Computed values

DFT (PBE) predicts that zinc difluoride in No. 62 (pressurized to 2.5 GPa) (remark: doubtful: it includes the strain energy of another functional's geometry) has an enthalpy relative to the rutile structure of 101.1 meV/atom.

non-SCC DFTB (tight binding) gives silicon dioxide in No. 154 (pressurized to 9 GPa) an enthalpy relative to the rutile structure of 39.94 meV/atom.

DFT (PBEsol) gives fluorite-type ruthenium(IV) oxide (pressurized to 3 GPa) an enthalpy relative to the rutile structure of 146.4 meV/atom.